DFT results

In experiments on NaNO2 (Imm2), the optical gap is 3.14 eV (293 K). According to HSE06, NaNO2 in Imm2 has a calculated minimum direct band gap of 4.696 eV. At the LDA level, Sr6SiGeO2 in Imm2 (at 1 GPa) (remark: doubtful: the gap is so narrow that the bands may be crossed or inverted) shows a calculated minimum direct band gap of 0.019 eV. Experiment gives In0.25Ga0.75As (alloy, F-43m) a band gap of 1.18 eV (film, strained on GaAs, optical measurement). At the HSE06 level, InGa3As4 in Pm (on the lattice of InGa3P4) shows a calculated minimum direct band gap of 1.367 eV. According to rev-vdW-DF2, orthorhombic Al3 As2 P1 in Imm2, no. 44 ((001)-plane biaxial strain: -1.5%) has a calculated minimum direct band gap of 1.533 eV. According to HSE06, NaSr2LaSe4 in P2/m (-1.5% biaxial strain in the (001) plane) has a calculated minimum direct band gap of 2.201 eV. According to MS0, rhombohedral Al3 As1 In1 Sb3 in R3m, no. 160 (cell parameters taken from InAl3PSb3) has a calculated minimum direct band gap of 0.800 eV. At the vdW-DF-cx level, rhombohedral scandium tungsten oxide (Sc6WO12) in R-3, no. 148 (cell parameters taken from Ti6WO12) shows a calculated minimum direct band gap of 3.295 eV. According to HSE06, tetragonal rubidium sodium selenide (RbNaSe) in P4/nmm, no. 129 has a calculated minimum direct band gap of 2.974 eV.